DFT results

Fe₇Ir₃PdNi₃ in P4mm by PET-OMat-S (machine-learned potential) → frequency of the lowest Γ-point optical mode (negative values denote imaginary frequencies) 38.81 1/cm
AuAlS₂ in R3m by PBEsol → frequency of the lowest Γ-point optical mode (negative values denote imaginary frequencies) -78.52 1/cm, energy at which optical absorption first reaches 10 per micrometre 2.065 eV, reflectivity R(λ = 589 nm) 37.62 %, n(589 nm) 4.104, k (589 nm) 0.519, n(193 nm) 2.626
MgTi₃Fe₈ in R3m by MACE-MPA-0 (machine-learned potential) → frequency of the lowest Γ-point optical mode (negative values denote imaginary frequencies) 116.0 1/cm
Ta₄Al₃ in I4/mmm by PET-OMAD-S (machine-learned potential) → frequency of the lowest Γ-point optical mode (negative values denote imaginary frequencies) 66.18 1/cm
C₄H₁₀N₂S₄ in P2₁/c, external pressure of 6 GPa by rVV10 → frequency of the lowest Γ-point optical mode (negative values denote imaginary frequencies) 55.37 1/cm
NbW₂Al₆ in C222 by PET-MAD-S 1.6 (machine-learned potential) → frequency of the lowest Γ-point optical mode (negative values denote imaginary frequencies) -98.22 1/cm
Pb₆SSe₄Te in P3m1 by PET-OMat-S (machine-learned potential) → frequency of the lowest Γ-point optical mode (negative values denote imaginary frequencies) 14.26 1/cm
MgTl₂Se₄ in P4̄2m by PET-OMat-S (machine-learned potential) → frequency of the lowest Γ-point optical mode (negative values denote imaginary frequencies) 38.94 1/cm
CsRbZn₂Bi₂ in P4mm by PBEsol → frequency of the lowest Γ-point optical mode (negative values denote imaginary frequencies) 31.01 1/cm
AgInSb in I4mm by PBEsol → frequency of the lowest Γ-point optical mode (negative values denote imaginary frequencies) 14.87 1/cm
CIn4Cl6O in R3m by rVV10 → frequency of the lowest Γ-point optical mode (negative values denote imaginary frequencies) -60.35 1/cm
Co3Ni5 in P4/mmm by PBEsol → frequency of the lowest Γ-point optical mode (negative values denote imaginary frequencies) 92.64 1/cm